Calculated properties

formula; space group; system; functional; remark; result
a Si vacancy near the interface of pseudomorphic Si0.5Ge0.5 on Si(001); -; 3.5 Å into the Si0.5Ge0.5 from interface 1, at a site bonded to 2 Ge + 2 Si; TASK; "one site in one model; the same calculation in HSE06 missed its lab check"; effective correlation energy U (negative for negative-U behavior), charge state -1 0.02 eV
AlH3Cl on Rh(111); -; -; optB88-vdW//rev-vdW-DF2; the same calculation in rev-vdW-DF2 missed its lab check; reaction energy of formation from solid aluminum, gaseous HCl and gaseous H2 -4.29 eV
amorphous In2O3; -; O atom (neighbours In at 2.11 Å (which has 5 O), In at 2.12 Å (6 O), In at 2.13 Å (6 O), In at 2.34 Å (6 O)), quenched, defect-free, sample ID 3; r²SCAN; "not checked against measurements; a learned potential made the glass"; initial-state O 1s core-level shift (CLS) from the mean O binding energy in the defect-free film 0.44 eV
pristine AlN(10-10); -; "O atom (in ClMoO2; bonded to Mo, and to Al of the surface) of the adsorbed product of the step MoO2Cl2 → MoO2Cl* + Cl*, surface concentration Γ = 1.08 nm⁻²"; PBEsol ΔSCF on r2SCAN+rVV10 geometries; "its lab check passed, but had no case like this; the product may have lower forms"; BE(O 1s) relative to E_vac of the surface prior to adsorption (single-line experimental calibration) 535.79 eV
ruthenium monosilicide (RuSi); Pm-3m; carbon trapped by the silicon vacancy, C adjacent to 1 Si and 4 Ru, including the cost of creating the vacancy, diamond as C source, elemental reservoir for the removed Si; RPBE on rescaled r2SCAN geometries; not checked against measurements; E_sol (no ZPE) 2.84 eV
reactant-side complex (gas-phase protolysis, TaI5 + CH3OH → Ta(CH3O)I4 + HI); -; S = 0; r2SCAN-D4//ωB97X-D3(BJ); not checked against measurements; H − H(separated reactants) at 298 K -68.9 kJ/mol
sapphire (alumina); -; O_i-C_Al associate, charge +1, C1 symmetry, local vibrational mode: the highest of 4, mainly a stretch of O-C; RPBE at r2SCAN's lattice; its lab check passed, but had no case like this; harmonic wavenumber 1101 cm^-1
monoclinic hafnium oxide; P2_1/c; Zr_Hf center, charge -1, spin 1/2, about C1 symmetry, nucleus: Hf with 7 O at 2.05 to 2.25 Å, 5.77 Å from the atom with the most spin; DD-PBE0 on HSE06 geometries; "hardly checked against measurements for such a metal; the orbital term is left out, and may be large; the isotropic part lacks core polarization"; "isotropic hyperfine coupling constant of ¹⁷⁷Hf 9.02 MHz; ¹⁷⁷Hf dipolar HFC A_dip (A∥ = A_iso + 2A_dip) -0.24 MHz"